First-principles data

r2SCANh, of the electrons alone, at long wavelengths run on InPa3N6 (Cmc2_1, no. 36) finished: birefringence magnitude = 0.031, real part of the refractive index = 2.967
HSE06 run on wurtzite gallium arsenide (P6_3mc, no. 186), level: amset-hse06, length: 16, thickness: 5, oxide: 1, gates: 2, supply: 0.7, off: -8 finished: polar optical phonon scattering rate (lower of the electron and hole values) = 5.5 per ps
r2SCAN run on ZrWCo (Imma, no. 74), (112)-oriented surface finished: surface formation energy = 2.63 J/m²
HSE06 run on Li2In4Se4S (P-3m1, no. 164) finished: calculated lowest direct bandgap = 0.74 eV, calculated band gap with SOC = 0.71 eV
r2SCAN run on Pb4Hf3TiO12 (R3, no. 146) finished: average volume per atom = 13.8 A^3/atom
Boltzmann equation in PET-OMat, on a structure that the potential relaxed and DFT didn't run on GaAlVO4F (C2/m, no. 12), temperature: 300 finished: off-diagonal share of the lattice thermal conductivity at 300 K in an MLIP-based BTE calculation = 3.88 %, four-phonon scattering rate normalized to the total rate for heat-carrying phonons at 300 K (BTE with MLP force constants) = 5.4 %, cutoff MFP giving half of the total lattice thermal conductivity at 300 K by the BTE with a machine-learned force field = 23.3 nm, lattice thermal conductivity along the a axis at 300 K from the Boltzmann transport equation with a machine learning interatomic potential = 5.73 W/m·K, lattice contribution to the thermal conductivity along b at 300 K (Boltzmann transport, ML interatomic potential) = 18.75 W/m·K, lattice thermal conductivity along the c axis at 300 K (BTE, MLIP) = 4.83 W/m·K
r2SCAN run on CaRhSn2 (Cmcm) finished: E_form = -0.70 eV per atom
perturbation theory (r2SCAN) run on Ag3NSeO3 (R3c, no. 161) finished: electronic relative permittivity ε_el provided to AMSET = 5.1
HSE06 run on Ba4SrSn5O15 (P4/mmm, no. 123) finished: calculated band gap with SOC = 2.69 eV
r2SCAN run on tungsten trioxide (WO3) (P2_1/c, no. 14) finished: crystal density = 7.25 g/cm3, decomposition energy ΔE_d (compound minus competing phases) = -49 meV/atom, cohesion energy = 6.44 eV per atom; vs experiment: WO3 (triclinic, P-1): density 7.16 g/cm³, cohesive energy 6.3084 eV per atom (0 K)
r2SCAN run on ScMnCo2Si2 (P21/m) finished: incompressibility = 147 GPa
r2SCAN run on La3BeTiTe3S4 (P6_3, no. 173) finished: incompressibility = 57 GPa
PBEsol run on Ti3Zn4Al5 (Pmmm, no. 47) finished: incompressibility = 115 GPa
r2SCAN run on Fe3Rh (Fm-3m, no. 225) finished: rigidity modulus = 87 GPa, Young modulus = 230 GPa
r2SCAN run on InGa2N3 (Cc) finished: net magnetic moment μ = 0.00 μ_B/atom
r2SCAN run on V2Mo (P-3m1) finished: E_form = -0.10 eV per atom